Simulation summary

compound  space group  case  functional  result  experiment
Bi2NiO4  P4/ncc  -  r2SCAN+rVV10  crystal density 8.99 g/cm3; E_hull (compound itself excluded from the hull) 17 meV atom⁻¹; cohesive energy 4.35 eV per atom  -
delafossite YCuO2  R-3m  -  r²SCAN  crystal density 5.00 g/cm3; E_hull (compound itself excluded from the hull) 21 meV atom⁻¹; cohesive energy 6.00 eV per atom  -
As1 Cu1 Li2  P63/mmc, #194  -  rev-vdW-DF2  crystal density 4.25 g/cm3; E_hull (compound itself excluded from the hull) -13 meV atom⁻¹; N(EF) 0.08 per eV per atom  -
Ag1 Ge1 Na1 S2 Se1  Cc, #9  -  r2SCAN+rVV10  crystal density 4.20 g/cm3; E_hull (compound itself excluded from the hull) 28 meV atom⁻¹; cohesive energy 3.48 eV per atom  -
ZrTcN3  Cmcm  -  r²SCAN  crystal density 7.33 g/cm3; E_hull (compound itself excluded from the hull) 147 meV atom⁻¹; cohesive energy 6.03 eV per atom; N(EF) 0.46 per eV per atom  -
Ba3 O13 Tb6  P21/m, #11  no spin  r²SCAN  crystal density 7.50 g/cm3  -
Ag24 Au1 F48 Sr7  Cmm2, #35  -  r²SCAN  crystal density 5.29 g/cm3; E_hull (compound itself excluded from the hull) 72 meV atom⁻¹; cohesive energy 3.55 eV per atom  -
Al12 Co8 Ge3 Si1  R-3m, #166  -  r²SCAN  crystal density 5.60 g/cm3; E_hull (compound itself excluded from the hull) 83 meV atom⁻¹; cohesive energy 4.37 eV per atom; N(EF) 0.26 per eV per atom  -
Sc2Te3  R-3m  -  r²SCAN  crystal density 5.05 g/cm3; E_hull (compound itself excluded from the hull) 56 meV atom⁻¹; cohesive energy 4.36 eV per atom  Sc2Te3 (hexagonal): density 5.29 g/cm³ (298 K); Sc2Te3 (phase not stated): cohesive energy 4.38 eV per atom (heats of formation)
Li2 S4 Si1 Zn1  Pc, #7  -  r²SCAN  crystal density 2.52 g/cm3; E_hull (compound itself excluded from the hull) -26 meV atom⁻¹; cohesive energy 3.81 eV per atom  -
Po1 Se3 Zn4  I-42m, #121  -  r²SCAN  crystal density 5.94 g/cm3; cohesive energy 2.64 eV per atom  -
C3 N4 Ti8  I4/mmm, #139  -  r²SCAN  crystal density 5.08 g/cm3; E_hull (compound itself excluded from the hull) 15 meV atom⁻¹; cohesive energy 6.81 eV per atom; N(EF) 0.25 per eV per atom  -
Mg1 N2 Zr1  R-3m, #166  -  r²SCAN  crystal density 5.20 g/cm3; cohesive energy 5.84 eV per atom  -
Ba4 Ge1 Te2  Pbam, #55  -  r2SCAN+rVV10  crystal density 4.73 g/cm3; E_hull (compound itself excluded from the hull) 57 meV atom⁻¹; cohesive energy 4.00 eV per atom  -
BaPb9W10O40  I-4  -  r²SCAN  crystal density 8.14 g/cm3; E_hull (compound itself excluded from the hull) 2 meV atom⁻¹; cohesive energy 5.84 eV per atom  -
Al1 Cu15 Pb1 Si7 Te32 Zn8  P1, #1  -  HSEsol  crystal density 5.80 g/cm3  -
Ba5MgSc2Mo2O15  Immm  -  HSE  crystal density 6.03 g/cm3; E_hull (compound itself excluded from the hull) 8 meV atom⁻¹  -
Be1 Pt2  P-3m1, #164  -  r2SCAN+rVV10  crystal density 16.96 g/cm3; E_hull (compound itself excluded from the hull) 75 meV atom⁻¹; cohesive energy 5.88 eV per atom; N(EF) 0.33 per eV per atom  -
NiRh8  I4/mmm  -  r²SCAN  crystal density 12.13 g/cm3; E_hull (compound itself excluded from the hull) 33 meV atom⁻¹; cohesive energy 5.32 eV per atom; N(EF) 1.36 per eV per atom  -
Na1 S4 Sc1 Se2 Ti2  C2/m, #12  -  r2SCAN+rVV10  crystal density 3.31 g/cm3; E_hull (compound itself excluded from the hull) 40 meV atom⁻¹; cohesive energy 4.91 eV per atom  -
Cu1 S8 V4  F-43m, #216  no spin  r²SCAN  crystal density 3.99 g/cm3; cohesive energy 4.50 eV per atom; N(EF) 0.87 per eV per atom  -
NbWO5  C2/c  -  r2SCAN+U  crystal density 6.91 g/cm3; E_hull (compound itself excluded from the hull) 32 meV atom⁻¹  -
Cu2Sb-type MnAlGe  P4/nmm, #129  -  r²SCAN  crystal density 5.77 g/cm3; E_hull (compound itself excluded from the hull) 19 meV atom⁻¹; cohesive energy 3.76 eV per atom; N(EF) 0.31 per eV per atom  density 5.65 g/cm³ (tetragonal)
In32 Mo1 Sn15 Te16  P-4, #81  -  r2SCAN+rVV10  crystal density 5.50 g/cm3; E_hull (compound itself excluded from the hull) 91 meV atom⁻¹; cohesive energy 2.99 eV per atom; N(EF) 0.00 per eV per atom  -
Cs2Ba4Sc20Hf2Ge6N17  Immm  -  r²SCAN  crystal density 5.02 g/cm3; E_hull (compound itself excluded from the hull) 110 meV atom⁻¹; cohesive energy 5.66 eV per atom; N(EF) 0.22 per eV per atom  -
Cd2 Ga2 Ni3  I4/mmm, #139  -  r²SCAN  crystal density 9.15 g/cm3; E_hull (compound itself excluded from the hull) 43 meV atom⁻¹; cohesive energy 3.33 eV per atom; N(EF) 0.40 per eV per atom  -
N5 Ta1 Ti3 Y1  Pmmn, #59  -  GGA-PBEsol  crystal density 7.57 g/cm3; E_hull (compound itself excluded from the hull) 98 meV atom⁻¹; N(EF) 0.32 per eV per atom  -
Gd1 O28 Sn3 V7 W1  P1, #1  -  r²SCAN  crystal density 3.53 g/cm3; E_hull (compound itself excluded from the hull) 35 meV atom⁻¹; cohesive energy 5.76 eV per atom  -
Ba2 Cu1 Nb1 O6  Fm-3m, #225  -  r²SCAN  crystal density 6.68 g/cm3; E_hull (compound itself excluded from the hull) 39 meV atom⁻¹; cohesive energy 5.68 eV per atom  -
CaGaAlO4  Imma  -  r²SCAN  crystal density 4.24 g/cm3; E_hull (compound itself excluded from the hull) 122 meV atom⁻¹; cohesive energy 5.61 eV per atom  -
Cs3 La4 O21 Pb1 Ta5  P1, #1  -  r²SCAN  crystal density 6.54 g/cm3; E_hull (compound itself excluded from the hull) 51 meV atom⁻¹; cohesive energy 6.62 eV per atom  -
Al6 Os4 Si1 Zn1  P2, #3  -  r²SCAN  crystal density 10.32 g/cm3; cohesive energy 5.52 eV per atom  -